DFT results

At the PBEsol against the same mixture level, ZrRbCl5 (C2/m) (compare: mixture) shows an energy above the competing phase assemblage at the GGA-PBEsol level of 47 meV atom⁻¹.